First-principles data

| Crystal | Symmetry | Case | Method | Remark | Result |
|---|---|---|---|---|---|
| amorphous indium gallium oxide with an atomic In:Ga ratio of 1:1 | - | O atom (of a hydroxyl; neighbours In at 2.11 Å (which has 5 O), In at 2.12 Å (6 O); H at 0.973 Å; 0.97 Å from the defect) at interstitial H (charge +1; as a hydroxyl; nearest metals In at 2.7 Å, In at 2.7 Å, In at 2.8 Å, Ga at 3.0 Å and Ga at 3.4 Å) | LAK with a full core hole on r2SCAN geometries | such values missed their lab check; a learned potential made the glass | ΔE_onset (O K-edge XAS, relative to the same atom without the defect) 2.49 eV; O K-edge NEXAFS centroid shift referenced to the same atom without the defect 0.96 eV |
| amorphous indium zinc oxide with an atomic In:Zn ratio of 1:2 | - | O atom (of a hydroxyl; neighbours Zn at 2.01 Å (which has 3 O), In at 2.12 Å (5 O), In at 2.62 Å (7 O); H at 0.993 Å; 0.99 Å from the defect) at an O vacancy holding two H (charge +2; as one H on metal and a hydroxyl; the missing O was bonded to 1 In and 3 Zn; nearest metals Zn at 1.9 Å, Zn at 2.0 Å, In at 2.2 Å, Zn at 2.2 Å and Zn at 2.8 Å) | r2SCAN ΔSCF | a learned potential made the glass; without the cell's charged background, about 0.2 eV higher per unit of positive charge | XPS chemical shift ΔE_b of the O 1s level relative to its mean in the defect-free film 1.33 eV |
| β-Ga2O3 | C2/m | N on O's site next to S on O's site, charge +3, on the O site with 3 Ga at 1.84 to 1.94 Å | r2SCAN | such values missed their lab check, which had only other elements | initial-state Ga 2p core-level binding-energy shift relative to the perfect crystal (single atom 2.5 Å from the defect center, lower value of the 2 inequivalent sites at that distance) 1.15 eV; Ga 2p BE shift vs. defect-free bulk in the initial-state approximation (single atom 2.5 Å from the defect centre, higher-valued of 2 environments at this distance) 1.61 eV; initial-state chemical shift of the gallium 2p binding energy for one atom 2.6 Å from the centre of the defect, referenced to the perfect lattice 1.96 eV; initial-state chemical shift of the gallium 2p binding energy for one atom 2.8 Å from the centre of the defect, referenced to the perfect lattice 1.05 eV; initial-state chemical shift of the gallium 2p binding energy for one atom 3.2 Å from the centre of the defect, referenced to the perfect lattice 1.31 eV; initial-state chemical shift of the gallium 2p binding energy for one atom 3.4 Å from the centre of the defect, referenced to the perfect lattice 1.13 eV |
| Mn-for-Ti substitution complexed with V_O at a tetragonal BaTiO₃ 180° DW (wall plane (100)) | - | biaxially clamped to SrTiO₃ along a and b, one defect of charge 0 per 65 Å² of wall, on sites (0.5, 0.5, 0.5) and (0.5, 0.5, 0) of the nonpolar prototype cell, wall translated as a flat plane | r2SCAN+rVV10 | not checked against measurements | total barrier to moving the same area of domain wall with no defect present 0.321 eV |
| α-cristobalite SiO2(101) with 4.9 single silanols per nm² | - | band of the antisymmetric B-O stretch of OH bonded to B (one mode per cell) at the reacting site before the step B-O-H* + HfCl4 → B-O-HfCl3* + HCl (earlier: BCl3 binds at O-H and loses Cl as HCl, then H2O replaces the grafted group's Cl with OH, releasing HCl (twice)), 1.6 nm² cell | r2SCAN+rVV10 | - | mean bond length ⟨r⟩ of the stretching bonds 1.371 angstrom; Cartesian force constant of the bonded pair projected onto the bond axis 28.7 eV/Å² |
| In₂O₃ (amorphous) | - | O atom (bonded to 4 In; 4.00 Å from the defect) at interstitial H (charge -1; as H on metal; nearest metals In at 1.8 Å, In at 2.0 Å, In at 3.1 Å, In at 3.2 Å and In at 3.2 Å) | r2SCAN | such values missed their lab check; a learned potential made the glass; usually not the lowest form at this charge | ¹⁷O C_Q 3.09 MHz; quadrupole asymmetry parameter η 0.64 |
| molybdenum monophosphide (MoP) | P-6m2 | suspended (11-20)-oriented film, 0.65 nm in thickness,, 4-atomic-layer slab, ordered Cl adsorption on the top side at a coverage of 5.6 × 10¹⁴ atoms/cm² | RPBE on rescaled r2SCAN geometries | not checked against measurements; the adsorbed atoms are so close that they probably repel and overlap | chlorine adsorption energy ΔE_ads per adatom (referenced to ½ Cl₂, negative if favorable, without zero-point correction) -2.13 eV |
| wurtzite AlN | P63mc | Ca on Al's site next to Li on Al's site, charge -2, spin 1/2, about Cs symmetry, nucleus: Al with 4 N at 1.86 to 1.90 Å, 4.5 Å from the atom with the most spin, mean of 2 alike | DD-PBE0 on HSE06 geometries | the isotropic part lacks core polarization | a_iso(²⁷Al) 3.16 MHz; ²⁷Al dipolar hyperfine coupling b (A_∥ = a_iso + 2b) 1.07 MHz |
| surface reaction SiCl₃I_ads → SiCl₃_ads + I_ads on Ti₅Si₃(0001), Si/Ti termination | - | - | harmonic transition-state theory on optB88-vdW//rev-vdW-DF2 | the same calculation in rev-vdW-DF2 missed its lab check on barriers; the program warned about an electronic state; it probably has a faster way to split | log10 k_f(200 °C) in s⁻¹ 9.8; log10 k_f(300 °C) in s⁻¹ 10.3; log10 k_f(400 °C) in s⁻¹ 10.6; lg(k_rev/s⁻¹) at 300 °C, site-normalised, unit coverages -10.2; log10 of the reactive sticking probability at 300 °C 0.0 |
| hydrogen-terminated silicon (100)-(2×1) with one hydrogen atom at each end of every dimer | - | band of the symmetric C-H stretch of CH2 bonded to two C (mixed with the symmetric C-H stretch of CH2 bonded to C and Si; one mode per cell) at the reacting site after the step Si-H* + Si(nPr)(OMe)3 → Si-Si(nPr)(OMe)2* + MeOH, A_cell = 1.2 nm² | rev-vdW-DF2 | not checked against measurements; the product may have lower forms | integrated IR absorption intensity per cell, polarised along the surface normal 10 km/mol |
| hafnium zirconate (HfZrO₄) | Pc | Si–C complex (SiHf–CO), polar o-phase, (001) planes stacked Hf/Zr/Hf/Zr, q = +1, spin state S = 1/2, O site with a first shell of 2 Hf + 1 Zr at d_avg = 2.11 Å, local symmetry ~C1 | HSE06 | - | spin population summed over all C atoms 0.75 electrons; spin population summed over all Hf atoms 0.01 electrons; spin population summed over all O atoms 0.20 electrons; spin population summed over all Si atoms 0.03 electrons; spin population summed over all Zr atoms 0.01 electrons |
| a shorted capacitor of polar (Pca21) Hf0.5Zr0.5O2 (001) between Mo(110) electrodes | - | 8 cation planes thick, ordered alloy, bcc Mo strained to fit the film, abrupt single-domain model, polarization counted from cubic fluorite, with Mg in place of all the outermost cations and 1 O removed for each outermost cation at its top interface, polarized toward the top interface | LDA on r2SCAN+rVV10 geometries | not checked against measurements; the film became distorted at an interface | E_⊥ in the film (normal to the film plane, negative if opposing P) 3.4 MV/cm |
| surface step CoCl₂* + H* → CoCl* + HCl* on the Si-terminated CoSi₂(111) surface carrying 10.8 preadsorbed H per nm² | - | lateral cell area: 1.12 nm² | rev-vdW-DF2 | this method puts whole depositions too far uphill | energy of reaction with all species adsorbed separately 0.91 eV |
| amorphous phase of CaMgSi₂O₆ | - | one N2 molecule, at one cell's bottleneck, in a ring of 2 Ca, 1 Mg, 3 Si and 6 O atoms, centred 1.46 Å from the nearest atom of the undisturbed glass, closest contact N to O 2.38 Å, at the transition state | r2SCAN+rVV10 | a learned potential made the glass; bonds of the glass change; a lower path may be missing | highest harmonic frequency of the guest (host atoms fixed) 2440 cm-1; 2nd highest harmonic normal-mode frequency of the gas species with the glass network fixed 360 cm-1; ω_harm of the guest (3rd highest mode, fixed host) 310 cm-1; rigid-host harmonic frequency ω of guest mode 4 (in descending order of frequency) 230 cm-1; rigid-host harmonic frequency ω of guest mode 5 (in descending order of frequency) 190 cm-1 |
| Ge(111) terminated with one H per outermost Ge atom | - | etch step (*Ge)3Ge(OCH3) + HCl(g) → (*Ge)2GeCl(OCH3) + *GeH (HCl breaking the Ge-Ge back bond), A = 1.25 nm² per surface cell | r2SCAN+rVV10 | not checked against measurements | adsorption energy of the unreacted molecule (negative = exothermic) -0.45 eV; energy of reaction, separated reactants to product 0.16 eV |
| interstitial H near the interface of ZrO2/SiO2 on Si(001) | - | 0.7 Å into the amorphous SiO2 from interface 2, the first interface of SiO2 with ZrO2, bonded to 1 O at charge +1, bonded to 2 Zr at charge -1, Fermi level at the VBM of Si, against H2 molecules | HISS | one site in one model; the H stays a proton, with its electrons on the stack's own atoms; not checked against measurements | defect formation energy in charge state 0 1.02 eV |
| fluorinated wurtzite ZnO(10-10), with 11.9 F per nm² | - | surface Zn atom (bonded to F and 2 O, and to Cl of the adsorbate; 1.0 Å below the adsorbate-free surface's top heavy atom) beside reacted BCl3 (split into BCl2 (on O) and Cl (on Zn)), coverage 0.75 per nm² | PBEsol ΔSCF on r2SCAN+rVV10 geometries | its lab check passed, but had no case like this; the surface is metastable, as it has a lower form; other products may be lower | XPS chemical shift of Zn 2p3/2 from the substrate component 0.81 eV |
| NH₃* → NH₂* + H* on Rh(211) already carrying 2.8 × 10¹⁴ CH₂CHCH₂/cm² | - | lateral cell area: 1.07 nm² | rev-vdW-DF2 | this method missed its lab check on clean surfaces' barriers | intrinsic activation energy of the surface step, from the adsorbed reactant 1.26 eV; reverse activation energy relative to the separately adsorbed products 1.33 eV; apparent activation energy relative to the gas-phase reactant 0.38 eV; change in transition-state energy from the clean surface, with both energies relative to the gas 0.72 eV |
| unmodified gold (111) | - | ordered monolayer of the alkyne C14H26 (R-C≡CH → RCC* + ½ H2, R = dodecyl), surface density 5.49 molecules per nm², 2 in each cell | rev-vdW-DF2 | without the herringbone reconstruction | n(gauche) for the tail bonds 0 per cell; average number of bonds to the surface 2.5 per molecule; average C–Au bond length (molecule–surface) 2.25 angstrom |
| 4H-SiC | P63mc | B on C's site next to Ga on Si's site, 4H polytype, charge 0, on the C site with 4 Si at 1.89 Å and the Si site with 4 C at 1.89 to 1.90 Å, atom: Ga with 3 C at 1.96 Å and 1 B at 2.30 Å, part of the defect | r2SCAN ΔSCF | such values missed their lab check, which had only other elements | Ga 2p core-level shift with respect to Ga_Si in the -1 charge state 1.04 eV; Ga 2p initial-state CLS vs. Ga_Si (q = -1) 1.28 eV; core-hole screening contribution to the Ga 2p binding-energy shift with respect to substitutional Ga_Si with charge -1 -0.24 eV |
| wet-etch step in which HF in water breaks the Si-O bond of the SiO₂ cluster model SiF₃-OSiH₃ | - | 1 M etchant, 6 more waters treated explicitly, associative channel | ωB97M-V/SMD//B3LYP-D4 | this method missed its lab check; rough, as its top isn't a saddle | gas-phase electronic energy term in the Gibbs free energy barrier ΔG‡ at 25 °C -28.4 kJ mol⁻¹; contribution of implicit solvation to the free energy of activation at 25 °C -0.6 kJ mol⁻¹; ZPE correction to the activation free energy at 25 °C 7.4 kJ mol⁻¹; thermal enthalpy part of the Gibbs energy barrier at 25 °C 1.1 kJ mol⁻¹; contribution of the entropy of activation to ΔG‡ at 25 °C (−TΔS‡) 52.5 kJ mol⁻¹ |
| second intermediate in the aqueous cleavage of the Zr-O bond of Zr(OSiH3)2(OH)-OSiH3 (a cluster model of a silicate of Zr) by HCl | - | 3 further explicit waters, etchant at 1 mol/L, its parts already together, a path on which the metal first binds the new group; at this point: with the bond whole and a new group other than water on the metal | B3LYP-D4/C-PCM | - | Zr–O distance to the leaving group 2.313 angstrom; Zr-Cl bond length (entering group) 2.569 angstrom; angle between the newly bound group and the leaving group at the reaction center 81 deg |
| hydrogen interstitial defect in a-Sn-Zn-O, Sn/Zn = 1/2 | - | - | HSE06 | a learned potential made the glass; not checked against measurements; in r2SCAN it would probably ionise first at some sites | spread (1σ) over sites in the smallest single-hop diffusion barrier of H among the cations, charge state -1 0.37 eV |
| TiN | Fm-3m | (221) surface, unreconstructed, vicinal to Ti-ended (111), lowest-energy edge termination in PBEsol at midway chemical potentials, whose least coordinated atom is Ti with 3 neighbours, with 0.67 more N atoms per period than the crystal and its terraces would have | LDA on rescaled PBEsol geometries | not checked against measurements | specific surface energy (chemical potentials midway between the pure elements' limits) 3.7 J/m² |